First-principles data

β-Si3N4(0001) with 6.0 × 10¹⁴ cm⁻² OH and 6.0 × 10¹⁴ cm⁻² NH, bis(acetylacetonato)dicarbonylruthenium adsorbed, lateral cell area: 1.50 nm² by r2SCAN+rVV10 (remark: the slab has a lower form) → change in the cell's dipole moment on adsorption (positive if its positive end points outward) 0.74 e Å, zero-point correction to the adsorption energy 0.03 eV, harmonic entropy of adsorption (250 °C, 1 bar) -225 J/(mol K)
amorphous SiO2 film surface with an areal OH density of 4.1/nm², tris(dimethylamino)(methyl)silane adsorbed, lateral cell area: 1.45 nm² by r2SCAN+rVV10 (remark: one patch of a glass that a learned potential made; the slab has a lower form) → change in the cell's dipole moment on adsorption (positive if its positive end points outward) 0.59 e Å, zero-point correction to the adsorption energy 0.10 eV, harmonic entropy of adsorption (250 °C, 1 bar) -237 J/(mol K)